{"formula": "amorphous InGaZnO4 with a low mass density of 5.24 g cm⁻³", "case": "In atom (neighbours O at 2.01, 2.08, 2.09 and 2.11 Å; nearest metal Zn at 3.02 Å; 3.68 Å from the defect) at interstitial H (charge 0; as H on metal; nearest metals Zn at 1.8 Å, Ga at 3.1 Å, Zn at 3.2 Å, In at 3.2 Å and In at 3.3 Å)", "xc": "r2SCAN", "remark": "a learned potential made the glass; this form is never the stable one in HSE06", "s-like net spin within the atom's PAW radius [electrons]": 0.000, "p-orbital spin population in the atom's PAW sphere [electrons]": 0.000, "on-site d spin population (PAW sphere) [electrons]": 0.000}